Simulation summary

compound & case & theory & remark & result \\
\hline
fourth transition state in the aqueous cleavage of the Si-Ge bond of SiH(OH)2-GeH3 (a cluster model of SiGe) by water & 3 further explicit waters, in pure water, associative path; at this point: H transfer & ωB97M-V/SMD//B3LYP-D4 & - & IAO partial charge of the central Si 1.70 e; IAO charge q(Ge) of the leaving atom -0.17 e \\
α-Ga$_{2}$O$_{3}$ & zinc-on-gallium substitution & HSE06 & a charge may not be stable; not checked against measurements & ZPL energy for electron capture by the 0 charge state 3.91 eV; reorganisation energy λ for electron capture by a centre of charge 0 0.73 eV; average vibrational quantum for electron capture by a centre of charge 0 63 meV; lower bound to the Huang-Rhys S factor for electron capture at a centre in charge state 0 11.5; classical electron capture barrier ΔE$_{b}$ (initial charge 0) 3.49 eV; vertical emission energy for radiative electron capture by the 0 state 3.19 eV \\
otherwise Cl-passivated Ge(001)-2×1 surface & reaction Si2H6(g) → SiH3* + SiH3* (dissociative adsorption) at the two atoms of one dimer (bare Ge and bare Ge), surface supercell of 2.56 nm² & transition-state theory on HSE06-D3(BJ)//r²SCAN+rVV10 & r2SCAN+rVV10 missed its lab check on barriers; the saddle may be that of another motion & log₁₀ of the first-order rate constant for reaction from the adsorbed state, in s⁻¹, at 300 °C 8.4; log₁₀ of the first-order rate constant for reaction from the adsorbed state, in s⁻¹, at 400 °C 9.1; log₁₀ of the first-order rate constant for reaction from the adsorbed state, in s⁻¹, at 500 °C 9.6 \\
gas-phase dissociation ZnEt(CF3) → Zn(CF3) + C2H5 & - & PBE0-D3(BJ)//ωB97X-D3(BJ) & not checked against measurements & bond dissociation energy (BDE) at 0 K 2.75 eV \\